Q: What does DFT-PBEsol give for orthorhombic Fe5Pb in No. 65?
A: The density of states within about 0.2 eV of the Fermi level is 0.927 states/eV per atom, the spin polarisation near the Fermi level is -37.80 % and the largest spin moment on one atom is 2.515 μB.

Q: What does TM give for rhombohedral Hf5Ga2C3 in No. 166?
A: The density of states within about 0.2 eV of the Fermi level is 0.261 states/eV per atom.

Task: estimate the DFT-r2SCAN result for trigonal Ru2Ga2Ge in No. 164.
Answer: density of states within about 0.2 eV of the Fermi level 0.477 states/eV per atom

Task: estimate the DFT-r2SCAN result for Ti2CN in C2/m (+1.5% uniaxial strain along [100]).
Answer: density of states within about 0.2 eV of the Fermi level 0.317 states/eV per atom, energy relative to the unstrained cell 3.251 meV/atom and uniaxial stress, positive in tension 7.274 GPa

Q: What does DFT-PBEsol give for tetragonal CaPdCuGa2 in No. 119?
A: The density of states within about 0.2 eV of the Fermi level is 0.480 states/eV per atom.

Q: What does vdW-DF-C09 give for Rh4AgCu in Amm2?
A: The density of states within about 0.2 eV of the Fermi level is 1.720 states/eV per atom.

Q: What does MS0 give for tetragonal Mo6AlSi in No. 123?
A: The density of states within about 0.2 eV of the Fermi level is 0.754 states/eV per atom.

Task: estimate the DFT-r2SCAN result for hexagonal Co2B3 in No. 194.
Answer: density of states within about 0.2 eV of the Fermi level 0.439 states/eV per atom, shear modulus (Hill average) 112.0 GPa, Young's modulus (Hill average) 296.1 GPa, elastic constant C11 328.9 GPa, elastic constant C12 229.3 GPa and elastic constant C13 204.2 GPa

Task: estimate the DFT-r2SCAN result for hexagonal Sc3CuGa3Ge2 in No. 189.
Answer: density of states within about 0.2 eV of the Fermi level 0.444 states/eV per atom

Q: What does DFT-PBEsol give for trigonal HfTaNbN3 in No. 156 (in the unit cell of VTaNbN3)?
A: The density of states within about 0.2 eV of the Fermi level is 0.350 states/eV per atom.

Q: What does DFT-r2SCAN give for orthorhombic Ti5Pb in No. 65?
A: The density of states within about 0.2 eV of the Fermi level is 1.125 states/eV per atom.

Q: What does DFT-PBEsol give for rhombohedral Nb5W2 in No. 166?
A: The density of states within about 0.2 eV of the Fermi level is 0.947 states/eV per atom.

Task: estimate the DFT-PBEsol result for tetragonal Sc3NiZn2 in No. 123.
Answer: density of states within about 0.2 eV of the Fermi level 0.751 states/eV per atom

Q: What does DFT (LDA) give for tetragonal Ti2NbMn3 in No. 123 (uniaxially strained by -0.75% along [001])?
A: The density of states within about 0.2 eV of the Fermi level is 0.834 states/eV per atom, the energy relative to the unstrained cell is 0.864 meV/atom and the uniaxial stress, positive in tension is -2.630 GPa.

Q: What does BEEF-vdW give for cubic LiS in No. 225?
A: The density of states within about 0.2 eV of the Fermi level is 1.008 states/eV per atom, the mean Fermi velocity is 3.995 10⁵ m/s and the energy relative to the P63/mmc structure is 412.9 meV/atom.

Q: What does DFT-PBEsol give for monoclinic Sr2Pt6Si in No. 12?
A: The density of states within about 0.2 eV of the Fermi level is 0.337 states/eV per atom, the shear modulus (Hill average) is 55.29 GPa, the Young's modulus (Hill average) is 147.8 GPa, the Poisson's ratio (Hill average) is 0.337, the longitudinal speed of sound in a polycrystal is 4.013 km/s and the transverse speed of sound in a polycrystal is 1.992 km/s.